Calculated properties

AgNCO [Cmcm], -2% biaxial strain in the (100) plane by rVV10 -> strain-induced change in total energy 0.713 meV/atom, mean in-plane stress (negative in compression) -0.355 GPa
Ca3CdO4 [Pmmm], -1.5% biaxial strain in the (001) plane by PET-OMAD-S+D3(BJ) (machine-learned potential) -> strain-induced change in total energy 4.580 meV/atom, mean in-plane stress (negative in compression) -3.812 GPa
Ba3As2P4N8O6 [P-1], +1.2% uniaxial strain along [001] by PBEsol -> strain-induced change in total energy 0.887 meV/atom, uniaxial stress (tension positive) 1.734 GPa
WSSe [R3m], +1.5% biaxial strain in the (0001) plane, other dimensions held by rev-vdW-DF2 -> strain-induced change in total energy 6.831 meV/atom, mean in-plane stress (negative in compression) 3.689 GPa
ordered Ge0.5Si2.5C [Pmm2], +2.4% uniaxial strain along [100] by HSE06 -> strain-induced change in total energy 6.147 meV/atom, uniaxial stress (tension positive) 5.499 GPa
Cs2HfBr5I [I4mm], +2% uniaxial strain along [110] by PBEsol -> strain-induced change in total energy 0.537 meV/atom, uniaxial stress (tension positive) 0.242 GPa
GeSi2 [I4_1/amd], -1% uniaxial strain along [100] by PBEsol -> strain-induced change in total energy 1.023 meV/atom, uniaxial stress (tension positive) -1.540 GPa
Al3NPAs [P3m1], +2% uniaxial strain along [1-100] by AM05 -> strain-induced change in total energy 1.352 meV/atom, uniaxial stress (tension positive) 1.342 GPa
CsRbTe [P4/nmm], +3% biaxial strain in the (001) plane, other dimensions held by PBEsol -> strain-induced change in total energy 7.629 meV/atom, mean in-plane stress (negative in compression) 0.734 GPa
rhombohedral barium bismuth oxide [R-3], +3.38% shear strain between [1-100] and [0001] by PBEsol (remark: doubtful: the cells may differ in a second way, such as a distortion that only some of them made, so their differences needn't come from the stated change) -> strain-induced change in total energy 0.751 meV/atom, shear stress 1.246 GPa
InGa2BSb4 [Pm], +3% biaxial strain in the (001) plane by HSE06 -> strain-induced change in total energy 17.59 meV/atom, mean in-plane stress (negative in compression) 3.244 GPa
SnSi2 [I-4m2], +2% biaxial strain in the (001) plane, other dimensions held by PET-OMat-S (machine-learned potential) -> strain-induced change in total energy 8.744 meV/atom, mean in-plane stress (negative in compression) 2.671 GPa
rock-salt ZnO [Fm-3m], -0.75% uniaxial strain along [001] by r2SCAN -> strain-induced change in total energy 0.243 meV/atom, uniaxial stress (tension positive) -1.050 GPa
wurtzite AlSb [P63mc], +0.75% biaxial strain in the (0001) plane by PBEsol+D3 -> strain-induced change in total energy 1.062 meV/atom, mean in-plane stress (negative in compression) 0.914 GPa
AlBN2 [R3m], +2.25% shear strain between [1-100] and [0001] by SevenNet-0 (machine-learned potential) -> strain-induced change in total energy 1.278 meV/atom, shear stress 2.215 GPa
γ-indium(II) selenide [R3m], -2% biaxial strain in the (0001) plane by r²SCAN+D4 -> strain-induced change in total energy 6.752 meV/atom, mean in-plane stress (negative in compression) -1.824 GPa
wurtzite CdSe [P63mc], -1.5% biaxial strain in the (11-20) plane, other dimensions held by PBEsol+D3(BJ) -> strain-induced change in total energy 5.226 meV/atom, mean in-plane stress (negative in compression) -1.969 GPa
wurtzite AlN [P63mc], -1.5% biaxial strain in the (11-20) plane by PET-OMAD-S (machine-learned potential) -> strain-induced change in total energy 5.863 meV/atom, mean in-plane stress (negative in compression) -5.844 GPa
full-Heusler ZrRu2Sn, -1% biaxial strain in the (001) plane by HISS -> strain-induced change in total energy 4.725 meV/atom, mean in-plane stress (negative in compression) -4.725 GPa
hexagonal close-packed elemental magnesium, -3.6% uniaxial strain along [11-20], other dimensions held by WC (remark: doubtful) -> strain-induced change in total energy 6.549 meV/atom
zinc-blende gallium monoarsenide, -1% biaxial strain in the (110) plane by SevenNet-0+D3(BJ) (machine-learned potential) -> strain-induced change in total energy 1.544 meV/atom, mean in-plane stress (negative in compression) -1.087 GPa
YRu2GeSi [I4mm], +3% biaxial strain in the (001) plane by r2SCAN -> strain-induced change in total energy 27.88 meV/atom, mean in-plane stress (negative in compression) 8.513 GPa
fct iron platinum, +3% uniaxial strain along [100] by MEAM (force field) -> strain-induced change in total energy 5.891 meV/atom, uniaxial stress (tension positive) 4.877 GPa
delafossite CuInO2 [R-3m], +1.5% uniaxial strain along [11-20], other dimensions held by r2SCAN -> strain-induced change in total energy 1.777 meV/atom, uniaxial stress (tension positive) 2.737 GPa
ordered InAs0.8Sb0.2 [I-4], +1.2% shear strain between [001] and [110] by r2SCAN -> strain-induced change in total energy 0.462 meV/atom, shear stress 0.416 GPa
Cu2Sc2STe3 [C2], +1.5% biaxial strain in the (100) plane, other dimensions held by r²SCAN+D3(BJ) -> strain-induced change in total energy 4.081 meV/atom, mean in-plane stress (negative in compression) 1.838 GPa
Ge3S5Se [Cm], +3% biaxial strain in the (001) plane by r²SCAN+rVV10 -> strain-induced change in total energy 9.156 meV/atom, mean in-plane stress (negative in compression) 2.224 GPa
CsRb2Ir3S6 [Cm], +2% biaxial strain in the (001) plane by PBEsol -> strain-induced change in total energy 9.666 meV/atom, mean in-plane stress (negative in compression) 3.594 GPa
tin(IV) oxide [Pbca], +1.5% biaxial strain in the (001) plane by r2SCAN -> strain-induced change in total energy 4.400 meV/atom, mean in-plane stress (negative in compression) 2.513 GPa
1T-palladium ditelluride, +2% uniaxial strain along [11-20] by SevenNet-l3i5 (machine-learned potential) -> strain-induced change in total energy 1.376 meV/atom, uniaxial stress (tension positive) 0.900 GPa
InGa2P3 [I-4m2], +2.4% biaxial strain in the (001) plane by r2SCAN -> strain-induced change in total energy 9.337 meV/atom, mean in-plane stress (negative in compression) 2.821 GPa
RbMgAgTe2 [I-4m2], -1% uniaxial strain along [001] by PET-OMat-S (machine-learned potential) -> strain-induced change in total energy 0.246 meV/atom, uniaxial stress (tension positive) -0.241 GPa